DFT results

Al4GaNP4 [Imm2], +1% [001] uniaxial strain; r²SCAN; distance from gallium to the furthest atom in its first coordination sphere 2.362 angstrom; mean transverse strain ε_trans -0.324 %
Y2Mn2Ga2B [C2/m], -0.5% biaxial strain in the (100) plane; r²SCAN; distance from gallium to the furthest atom in its first coordination sphere 2.592 angstrom; strain perpendicular to the (100) plane 0.352 %
ordered In0.75Ga0.25Te0.25S0.75 [Pm], ε_biax = +1% in the (001) plane; r²SCAN; distance from gallium to the furthest atom in its first coordination sphere 2.700 angstrom; strain perpendicular to the (001) plane -0.321 %
Ga2CrTeO8 [Cmmm], ε_biax = -2.4% in the (001) plane; r²SCAN; distance from gallium to the furthest atom in its first coordination sphere 1.966 angstrom; strain perpendicular to the (001) plane 1.600 %
ordered Ga0.25Al0.75P [Pmm2], ε_biax = -1.5% in the (100) plane; PBEsol; distance from gallium to the furthest atom in its first coordination sphere 2.355 angstrom; strain perpendicular to the (100) plane 1.017 %
Ba2Ag2Zn4GaPb [C2], -1.6% [010] uniaxial strain; r²SCAN; distance from gallium to the furthest atom in its first coordination sphere 2.627 angstrom; mean transverse strain ε_trans 0.575 %
InAl2GaSb3As [Pm], +1% biaxial strain in the (001) plane; r²SCAN; distance from gallium to the furthest atom in its first coordination sphere 2.717 angstrom; strain perpendicular to the (001) plane -0.616 %
ordered Al0.5Ga0.5Te [Cm], ε_biax = -3% in the (001) plane; HSE06+D3; distance from gallium to the furthest atom in its first coordination sphere 2.664 angstrom; strain perpendicular to the (001) plane 1.563 %
CaIrGaSn [Cmc21], P = 0.5 GPa; r²SCAN; distance from gallium to the furthest atom in its first coordination sphere 3.241 angstrom; relative volume change -0.655 %
ordered GaSe0.5S0.5 [P2/m], +1% [010] uniaxial strain; PBEsol; distance from gallium to the furthest atom in its first coordination sphere 2.524 angstrom; mean transverse strain ε_trans -0.423 %
Ir2Ga5 [C2/c], -1% uniaxial strain along [010]; r²SCAN; distance from gallium to the furthest atom in its first coordination sphere 3.040 angstrom; mean transverse strain ε_trans 0.251 %
ordered CaAl1.5Ga2.5 [Amm2], ε_biax = +2% in the (010) plane; r²SCAN; distance from gallium to the furthest atom in its first coordination sphere 2.636 angstrom; strain perpendicular to the (010) plane -1.413 %
Mg6CuGa [Amm2]; r²SCAN; distance from gallium to the furthest atom in its first coordination sphere 3.118 angstrom
Sr2CaGa2P4 [P1], +0.5% [100] uniaxial strain; r²SCAN; distance from gallium to the furthest atom in its first coordination sphere 2.457 angstrom
Ag4InGa [Cmcm]; r²SCAN; distance from gallium to the furthest atom in its first coordination sphere 2.938 angstrom
MgGa2SnN4 [Pmm2], -1.2% [010] uniaxial strain; HSE06; distance from gallium to the furthest atom in its first coordination sphere 2.054 angstrom; mean transverse strain ε_trans 0.311 %
digallium pentatelluride (Ga2Te5) [Cmc21], -0.8% [100] uniaxial strain; HSE06+D3; distance from gallium to the furthest atom in its first coordination sphere 2.689 angstrom
Ga3B3As4Bi2 [P3m1]; r²SCAN (remark: doubtful: the result may have an error that comes from the set-up or the analysis); distance from gallium to the furthest atom in its first coordination sphere 2.454 angstrom
ScInGaAlAs4 [Pm], P = 0.5 GPa; r²SCAN; distance from gallium to the furthest atom in its first coordination sphere 2.484 angstrom; relative volume change -0.740 %
ordered Mg3PdAl0.5Ga0.5 [Pmm2], +1% [010] uniaxial strain; r²SCAN; distance from gallium to the furthest atom in its first coordination sphere 3.013 angstrom; mean transverse strain ε_trans -0.166 %